## Hf(NH<sub>2</sub>)I<sub>2</sub>* → Hf(NH<sub>2</sub>)I* + I* on Hf/N-terminated HfN(100)
rev-vdW-DF2 results
breaking Hf-I bond distance at the TS: 3.50 Å
rigid-slab imaginary frequency at the first-order saddle point, given as a positive number: 25 1/cm
Bader charge on the adsorbate in the transition state (net): -0.70 e
zero-point vibrational energy correction to the forward reaction barrier: 0.00 eV